DFT results

RhPtCuAl (F4̄3m), Ag atom occupying a Cu lattice site (AgCu), 1 out of 8
functional: PBEsol+DMFT
maximum PM-phase persistent d-shell moment: 0.058 Bohr magnetons
largest unscreened (instantaneous) d-shell local moment: 1.124 Bohr magnetons

Mo₆MnTe₆ (C2/m)
functional: PBEsol+DMFT
remark: not the ground state
maximum PM-phase persistent d-shell moment: 4.140 Bohr magnetons
largest unscreened (instantaneous) d-shell local moment: 4.201 Bohr magnetons

V₂Mn₃CoSi₂ (R3m)
functional: PBEsol+DMFT
maximum PM-phase persistent d-shell moment: 0.105 Bohr magnetons
largest unscreened (instantaneous) d-shell local moment: 1.807 Bohr magnetons
quasiparticle mass enhancement 1/Z: 1.262

LaFeIn5 (P4/mmm), neutral La-on-In antisite (12-fold site), 28-atom cell
functional: PBEsol+DMFT
remark: not the ground state
maximum PM-phase persistent d-shell moment: 1.482 Bohr magnetons
largest unscreened (instantaneous) d-shell local moment: 2.151 Bohr magnetons

MoZnInF6 (P312), neutral Cu interstitial, 27-atom cell
functional: PBEsol+DMFT
maximum PM-phase persistent d-shell moment: 2.877 Bohr magnetons
largest unscreened (instantaneous) d-shell local moment: 2.968 Bohr magnetons

Sc₂CoAs (Amm2)
functional: PBEsol+DMFT
maximum PM-phase persistent d-shell moment: 0.262 Bohr magnetons
largest unscreened (instantaneous) d-shell local moment: 1.443 Bohr magnetons
quasiparticle mass enhancement 1/Z: 1.348

Ba₃Nb₂TiO₉ (P3̄m1), neutral Ba-site vacancy (VBa) (site 1 of 2), periodic cell with 30 atoms
functional: PBEsol+DMFT
maximum PM-phase persistent d-shell moment: 0.151 Bohr magnetons
largest unscreened (instantaneous) d-shell local moment: 1.403 Bohr magnetons

gamma-trititanium pentoxide (C2/c)
functional: PBEsol+DMFT
maximum PM-phase persistent d-shell moment: 0.428 Bohr magnetons
largest unscreened (instantaneous) d-shell local moment: 1.338 Bohr magnetons